Calculated properties

crystal, symmetry, case, functional, remark, ¹⁷⁷Hf Fermi contact hyperfine interaction [MHz], ¹⁷⁷Hf anisotropic hyperfine parameter b (A∥ = a + 2b) [MHz]
polar orthorhombic hafnium(IV) oxide, Pca21, "La on the Hf site (LaHf), charge +1, spin 1, about C1 symmetry, nucleus: Hf with 7 O at 2.02 to 2.23 Å, 2.19 Å from the atom with the most spin", DD-PBE0 on HSE06 geometries, "a lower, rearranged state exists; the defect's images may have set the spin's place; the electron may be partly the host's own; the isotropic part lacks core polarization", -11.1, -0.37